crystal & symmetry & case & method & remark & result & experimental value \\
\hline
polar Pca2₁ HfO$_{2}$ with cation-site fractions of 6.25% Y and 6.25% V & - & zero stress, one Hf$_{28}$Y$_{2}$V$_{2}$O$_{64}$ special quasirandom structure (SQS) & hybrid DFT (HSE06) & not checked against measurements & computed band gap (counting any defect levels) 3.52 eV & - \\
transition state of the gas-phase oxidative addition CoCp(CO) + HBr → CoHCpBr(CO) & - & along the triplet reaction coordinate & ωB97X-D3(BJ) & - & absolute value of the imaginary frequency 440 cm^-1; Hirshfeld group charge Q of the atoms originating from the first reactant 0.18 e; integrated spin density on the atoms of reactant 1 2.02 & - \\
amorphous Ga2O3 & - & Ga atom (bonded to 4 O; 3.01 Å from the defect) at interstitial H (charge +1; as a hydroxyl; nearest metals Ga at 2.4 Å, Ga at 2.4 Å, Ga at 2.8 Å, Ga at 3.0 Å and Ga at 3.3 Å) & HSE06 on r2SCAN geometries & such values missed their lab check; a learned potential made the glass & ⁷¹Ga quadrupole coupling C_Q (eQV_zz/h) 33.8 MHz & - \\
amorphous In-Zn-O with In:Zn = 1:5 & - & O atom (bonded to 1 In and 3 Zn; 3.10 Å from the defect) at an O vacancy (charge +2; the missing O was bonded to 4 Zn; nearest metals Zn at 1.9 Å, Zn at 2.0 Å, Zn at 2.1 Å, Zn at 2.9 Å and Zn at 3.3 Å) & HSE06 on r2SCAN geometries & such values missed their lab check; a learned potential made the glass & nuclear quadrupole coupling constant C_Q of ¹⁷O 0.83 MHz & - \\
x = 1.5 composition of a-SiOₓ modeled by Si$_{44}$O$_{66}$ & - & one NH3 molecule, at one cell's bottleneck, in a ring of 8 Si and 7 O atoms, centred 1.72 Å from the nearest atom of the undisturbed glass, closest contact H to O 1.90 Å & r2SCAN+rVV10 & not checked against measurements; the glass is a bond-switching model; for the intact gas, which may also react with the glass & activation energy of permeability (peak of the lowest-barrier path across the glass, gas-phase reference) 0.66 eV; migration energy E$_{m}$ (deepest site to the peak of the lowest-barrier path across the glass) 1.35 eV; ZPE correction to the permeation barrier 0.15 eV & - \\
the first transition state in the aqueous cleavage of the Si-Si bond of SiF-Si at a corner of a ten-atom cage cut from silicon and capped with H, as on a (111) face (a cluster model of silicon) by acid hydrolysis with H3O⁺ & - & 3 further explicit waters, etchant at 1 mol/L, associative path; at this point: Si-O forms and H transfer & ωB97M-V/SMD//B3LYP-D4 & - & Wiberg bond index (WBI) for the Si-Si bond to the departing group 0.87; IAO-derived charge of the silicon center 0.68 e; IAO charge on the leaving Si 0.10 e; Wiberg index for the partially formed Si-O bond 0.42 & - \\
α-cristobalite SiO2(101) with 4.9 single silanols per nm² & - & band of the C-O stretch of CO bonded to Ru (the higher in wavenumber of 2 such; one mode per cell) at the reacting site after the step O-H* + RuCpEt(CO)2 → O-Ru(C5H5)(CO)2* + C2H6, 1.6 nm² cell & r2SCAN+rVV10 & such values missed their lab check in r2SCAN+rVV10; the product may have lower forms & harmonic normal-mode frequency 2098 cm^-1; harmonic frequency with H replaced by D 2098 cm^-1 & - \\
Co & Fm-3m & (354) surface, unreconstructed, vicinal to (111) & DFT (PBEsol) & not checked against measurements & surface formation energy 2.77 J/m2 & Co (Fm-3m): mean surface energy 2.282 J/m² (high temperature, near melting point) \\
gas-phase dissociative ionization e⁻ + TeMe(NEt2) → Te(NEt2) + CH3⁺ + 2 e⁻ & - & - & ωB97M-V//ωB97X-D3(BJ) & not checked against measurements & thermochemical threshold at 0 K 11.80 eV & - \\
cubic V & #229 & F$_\text{i}$, at 1 bar F$_{2}$, assuming no compound formation & DFT (r2SCAN) & not checked against measurements; run without spin, though r2SCAN would give the crystal moments; beyond the dilute limit, so only a formal value & log₁₀ solubility of F (F/host atomic ratio) at 100 °C 29.6; log₁₀ solubility of F (F/host atomic ratio) at 400 °C 14.7; log₁₀ solubility of F (F/host atomic ratio) at 800 °C 7.8 & - \\
silicon vacancy close to the interface between a SiO$_{2}$ overlayer and 4H-SiC(1$\bar{1}$00) & - & 1.1 Å deep in the 4H-SiC at interface 2, bonded to 3 C atoms and 1 O atoms & DFT (r2SCAN) & one site in one model; a metastable level in HSE06; the defect moves or rebonds away from this site; includes a wider rearrangement of the stack; its rebonding leaves an atom further out short of a bond; a broken-symmetry spin state; the same calculation in HSE06 missed its lab check & E$_{t}$ − E$_{v}$ (0/-1), 4H-SiC 1.52 eV & - \\
α-AlF$_{3}$(01$\bar{1}$2) at its sixfold-coordinated site & - & ligand transfer F* + Al(CH3)3 → CH3* + AlF(CH3)2, which hands CH3 to a top Al atom (originally bonded to 6 F; already with 1 CH3 in place of as many F), 1.92 nm^2 surface supercell & r2SCAN+rVV10 & the ligand ends on another atom & ZPE(separated products) − ZPE(separated reactants) 0.03 eV & - \\
Sn on Ga's site near the interface of amorphous Al2O3 on amorphous InGa3Zn2O8 & - & 0.7 Å into the amorphous InGa3Zn2O8 from interface 1, at a site bonded to 4 O & DFT (r2SCAN) & one site in one model; one charge is only metastable; the glass itself may hold the carrier; includes a wider rearrangement of the stack; not converged with the cell's size; the same calculation in HSE06 missed its lab check & Fermi level above the amorphous InGa$_{3}$Zn$_{2}$O$_{8}$ VBM at which charge states +1 and -1 have equal formation energy 1.88 eV & - \\
amorphous In-Ga-Zn-O (In:Ga:Zn = 1:1:2) & - & O atom (bonded to 3 In; 3.12 Å from the defect) at an O vacancy (charge 0; the missing O was bonded to 2 In and 1 Ga; nearest metals Ga at 1.5 Å, In at 1.7 Å, In at 2.2 Å, Ga at 3.3 Å and Ga at 3.5 Å) & LAK on r2SCAN geometries & such values missed their lab check; a learned potential made the glass & nuclear quadrupole coupling constant C_Q of ¹⁷O 4.37 MHz & - \\
cubic Ir & #225 & cleavage along a (111) plane doped with Ga at Ir sites, 3.91 Ga atoms/nm² (1 per 4 primitive surface cells), charge-neutral supercell, cleaved between atomic layers 2.22 Å apart & r2SCAN+rVV10 on r2SCAN geometries & not checked against measurements & relaxed work of separation W$_{sep}$ (both surfaces combined) 5.51 J/m2 & - \\
gas-phase ion-pair formation e⁻ + InMe(NMe2)2 → InMe(NMe2)⁻ + NMe2⁺ (rearranged) + e⁻ & - & - & r2SCAN-D4//ωB97X-D3(BJ) & not checked against measurements & thermochemical threshold at 0 K 6.60 eV & - \\
oxygen vacancy in amorphous indium–zinc oxide (In:Zn atomic ratio 5:1) & - & - & DD-PBE0 & a learned potential made the glass; not checked against measurements; some of its traps are shallow in r2SCAN, and may ionise in a larger cell; leaves out sites that trap nothing; at some sites another trap is over 1 eV lower & SD of the (+2/0) CTL over sites 0.46 eV & - \\
first intermediate for Ti-O bond breaking with aqueous HF$_{2}$⁻ as the etching species (TiO$_{2}$ represented by the Ti(OH)$_{3}$-OTi(OH)$_{3}$ cluster) & - & no further explicit waters, etchant at 1 mol/L, a path on which the metal first binds the new group; at this point: with the bond whole and a new group other than water on the metal & ωB97M-V/SMD//B3LYP-D4 & - & Ti–O(leaving group) Wiberg bond index 0.94; IAO-derived charge of the titanium center 1.54 e; IAO charge on the leaving O -0.77 e; Ti–F Wiberg index for the newly created bond 0.74 & - \\
InN:C (P6_3mc, N_C = 8.9×10²⁰ cm⁻³, substitutional on 2.78% of the In sublattice) & - & neutral dopants repeated periodically, r2SCAN lattice constants of the undoped host, site symmetry m (C$_{s}$), SOC neglected & DFT (r2SCAN) & the same calculation in HSE06 missed its lab check & free-carrier optical mass for light polarised along c (rigid-band host, equal electron concentration) 0.402 m_e; optical effective mass perpendicular to the c axis (undoped host, rigid bands, same electron concentration) 0.440 m_e & - \\
the reaction W(C6H6)2* + O* → W(cyclo[CCHCHCHCHCH])(C6H6)* + OH* on W(110) & - & - & harmonic transition-state theory on optB88-vdW//rev-vdW-DF2 & the same calculation in rev-vdW-DF2 missed its lab check on barriers; an adsorbate's ring lies on the surface, and has nearly left its metal & log10 of the reverse rate constant in s⁻¹ at 300 °C, per site at unit coverages -25.8 & - \\
an extra Cr atom in amorphous Si3N4 & - & charge +2, Fermi level at mid-gap, mean over cells' lowest sites & DFT (r2SCAN) & not checked against measurements; a learned potential made the glass; the guest binds to a flaw of the glass in some cells; the glass settled further in some cells & solution energy relative to bulk Cr 1.06 eV; solution energy referenced to the isolated Cr atom -2.43 eV & - \\
reaction AlH3(N(CH3)3)* → AlH3* + N(CH3)3* on Al-terminated RuAl(100) precovered with 13.0 F per nm² & - & cell cross-section 1.07 nm^2 & rev-vdW-DF2 & this method missed its lab check on clean surfaces' barriers; the layer rearranges into a higher form than its reference, and a lower one may exist; an adsorbed state may be short-lived; the surface itself rearranges; only an estimate, as no saddle converged & activation barrier relative to the adsorbed reactant 1.48 eV & - \\
gas-phase ligand exchange between GeCl$_{4}$ and GeH$_{4}$ to form GeHCl$_{3}$ and GeH$_{3}$Cl & - & - & ωB97M-V//ωB97X-D3(BJ) & not checked against measurements & ΔH of reaction at 298 K -6.6 kJ/mol; Gibbs free energy of reaction at 100 °C and 1 bar -17.2 kJ/mol; Gibbs free energy of reaction at 200 °C and 1 bar -20.1 kJ/mol; Gibbs free energy of reaction at 300 °C and 1 bar -23.0 kJ/mol; Gibbs free energy of reaction at 400 °C and 1 bar -25.9 kJ/mol & - \\
clean Si(001)-2×1, with its top layer of As & - & reaction Bi (adatom) + As (top layer) → Bi (top layer) + As (adatom) (incorporation of an adatom), 2.36 nm² cell & HSE06-D3(BJ)//r2SCAN+rVV10 & not checked against measurements & ΔE$_{inc}$ (negative if favourable) 0.56 eV & - \\